Simulation summary

| Crystal | Space group | Case | Functional | Remark | Result |
|---|---|---|---|---|---|
| Sn₄Pt₃La₂Mg | C222, No. 21 | tin-site bismuth (site 3 of 3), 1 in 12 | HSE03 | - | near-Fermi-level density of states (DOS, window half-width ≈ 0.4 eV) 0.315 states/eV per atom |
| Nb₂Ti₂CN₃ | P4/mmm, No. 123 | (110) face, 8.6 Å film | HISS | - | electron work function 2.96 eV |
| AlFeMnNb | F4̄3m, No. 216 | (110) face, 10.4 Å film | DFT-LDA | - | net magnetization 0.39 Bohr magnetons per atom |
| SbSeCl | R3̄m, No. 166 | nanosheet, 2 layers | DFT-LDA | - | EA 4.92 eV |
| La2ScGe2 | P4/mbm | neutral La interstitial, 30-atom cell | vdW-DF3-opt2 | - | near-Fermi-level density of states (DOS, window half-width ≈ 0.4 eV) 0.913 states/eV per atom |
| Na₃BrI₂ | Immm, No. 71 | - | GGA-PBEsol | - | V/N 30.6 Å³/atom |
| SrCrO4 | I41/a | (001) surface, 6.1 Å film | GGA-PBEsol | - | ionization potential 7.03 eV |
| Al₃Pd₄La₂Si | P4̄m2, No. 115 | - | r2SCAN meta-GGA | - | a-axis length 4.384 Å; lattice parameter c 10.08 Å |
| AlRuLa₂O₆ | R3̄, No. 148 | (112̄0) face, 11.1 Å film | GGA-PBEsol | - | near-Fermi-level density of states (DOS, window half-width ≈ 0.2 eV) 0.417 states/eV per atom; spin polarization around the Fermi energy -89.74 %; maximum atom-resolved spin moment 0.643 μB |
| quartz (SiO₂) | P3₂21, No. 154 | silicon-site vanadium, 1 in 9 | EV93 | - | total spin moment ms of the cell 0.999 μB; maximum atom-resolved spin moment 0.913 μB |
| ZrHfGe₂As₂ | P4mm, No. 99 | - | DFT-LDA | - | near-Fermi-level density of states (DOS, window half-width ≈ 0.4 eV) 0.344 states/eV per atom |
| Nb₇S₁₂ | C2/m, No. 12 | nanosheet, 1 layer | vdW-DF3-opt2 | - | electron work function 6.20 eV |
| Pd₄HfMg₃ | P4/mmm, No. 123 | neutral hafnium vacancy, 32-atom cell | GGA-PBEsol | - | near-Fermi-level density of states (DOS, window half-width ≈ 0.4 eV) 0.448 states/eV per atom |
| Pd₃Sc₂Mg | P4/mmm, No. 123 | (110) face, 9.3 Å film | r²SCAN+rVV10 | - | specific surface energy 1.45 J m-2 |
| K₂SCl₆ | C2/m, No. 12 | (110) face, 11.1 Å film | r2SCAN meta-GGA | - | ionization potential 6.59 eV |
| Al₅GaNi₆ | Cmmm, No. 65 | (010) face, 6.1 Å film | MACE-MPA-0 (machine-learned potential) | - | specific surface energy 1.52 J m-2 |
| Pt₅Mg₂Sb | Pbam, No. 55 | neutral antimony vacancy, 32-atom cell, from the pure elements | GGA-PBEsol | - | formation energy 1.89 eV |
| TiBaF₆ | - | (112̄0)-oriented film, about 7 Å thick, with H for the outermost F | GGA-PBEsol | - | EA 3.81 eV |
| Sn₅Se₄ | P2₁/c, No. 14 | neutral selenium vacancy (site 1 of 2), 36-atom cell, Sn-rich | rVV10 | doubtful: it includes the strain energy of another functional's geometry | formation energy 0.35 eV |
| RuIr7 | Fm-3m | Mn substituting for Ir (next to 12 Ir), 1 in 28 | GGA-PBEsol | doubtful | total spin moment ms of the cell 1.713 μB |
| Mn3Ru3ZnP4 | P-6m2 | As substituting for P (9-fold site), 1 in 12 | vdW-DF2 | doubtful: it includes the strain energy of another functional's geometry | ΔE_sub 0.84 eV |
| AuMn₂Zr₃ | P4/mmm, No. 123 | (110) face, 8.9 Å film | GGA-PBEsol | - | electron work function 4.10 eV |
| Zn₄Cd₂SeTe₅ | P3m1, No. 156 | neutral tellurium vacancy (site 2 of 5), 36-atom cell, from the pure elements | r²SCAN+D3(BJ) | - | formation energy 3.46 eV |
| AgKRbP | P2₁/m, No. 11 | neutral lithium interstitial defect, 32-atom cell | r2SCAN meta-GGA | - | largest host-atom relaxation distance 0.435 Å |
| wurtzite GaN | - | gallium-site zirconium, 1 in 18 | GAM | - | ΔE_sub 0.51 eV |
| Al₄Si | I4/m, No. 87 | - | TM | - | near-Fermi-level density of states (DOS, window half-width ≈ 0.2 eV) 0.397 states/eV per atom |
| ReB2-type RuB2 | P63/mmc | (10-10) surface, 10.0 Å film | r2SCAN meta-GGA | - | specific surface energy 2.34 J m-2 |
| TaHf₄VC₆ | P1, No. 1 | neutral hafnium vacancy (site 4 of 4), 36-atom cell | HISS | - | near-Fermi-level density of states (DOS, window half-width ≈ 0.4 eV) 0.148 states/eV per atom |
| TaYN₂ | Pnma, No. 62 | (010) face, 6.4 Å film | PET-MAD-S 1.6 (machine-learned potential) | - | specific surface energy 2.10 J m-2 |
| ZnAuSrSi₂ | I4̄m2, No. 119 | (100) face, 6.4 Å film | r²SCAN+SOC | doubtful: it includes the strain energy of another functional's geometry | specific surface energy 1.01 J m-2 |
| NdTe₃ | Cmcm, No. 63 | - | rVV10 | doubtful | near-Fermi-level density of states (DOS, window half-width ≈ 0.2 eV) 0.481 states/eV per atom; spin polarization around the Fermi energy 42.30 % |
| FrRbMnF6 | F-43m | neutral Rb-on-Fr antisite, 36-atom cell, from the pure elements | r²SCAN+rVV10 | doubtful: it includes the strain energy of another functional's geometry | formation energy -0.06 eV |